Calculated properties

BaAu2Bi2 in P2_1/m by r2SCAN -> crystal density 10.89 g/cm^3, energy relative to the most stable decomposition products -8 meV atom⁻¹, energy of cohesion 3.25 eV atom⁻¹, electronic density of states at the Fermi level N(EF) 0.35 per eV per atom